Relaxed structures from a DFT study of the gas-phase protolysis ScBr2F + HF → ScBrF2 + HBr

They can include metastable forms and fragments. Learned potentials proposed many of the starting structures.

A free molecule (2 Br, 1 F and 1 Sc atoms, singlet), relaxed in ωB97X-D3(BJ):
4
pbc="F F F"
Sc 0.089 0.096 0.013
Br -2.214 0.539 0.644
Br 0.783 -2.009 -0.98
F 1.341 1.373 0.323

A free molecule (1 Br, 2 F and 1 Sc atoms, singlet), relaxed in ωB97X-D3(BJ):
4
pbc="F F F"
Sc 0.118 0.053 0.04
Br -2.057 -0.909 -0.542
F 0.464 1.831 -0.21
F 1.474 -0.974 0.712

The reactants' complex (2 Br, 2 F, 1 H and 1 Sc atoms, singlet), relaxed in ωB97X-D3(BJ):
6
pbc="F F F"
Sc 0.145 0.178 0.615
Br -1.827 0.364 2.02
Br 0.647 -2.019 -0.484
F 1.566 1.212 1.065
F -0.381 0.585 -1.479
H -0.149 -0.319 -1.737
